Within r2SCAN meta-GGA, LaPd6Si4 (P-6m2, hexagonal) is found to have a superconducting transition temperature for μ* = 0.10 of 0.41 K and a superconducting transition temperature for μ* = 0.16 of 0.00 K. Within r2SCAN meta-GGA, TiW (Amm2, orthorhombic) is found to have a superconducting transition temperature for μ* = 0.10 of 2.8 K and a superconducting transition temperature for μ* = 0.16 of 0.88 K. La10Sn4O3 (I4/mmm, tetragonal) was studied in r2SCAN meta-GGA, where its superconducting transition temperature for μ* = 0.10 equals 4.0 K and its superconducting transition temperature for μ* = 0.16 equals 2.1 K. YRh3B2 (P6/mmm, hexagonal) was studied in r2SCAN meta-GGA, where its superconducting transition temperature for μ* = 0.10 equals 5.3 K and its superconducting transition temperature for μ* = 0.16 equals 2.9 K.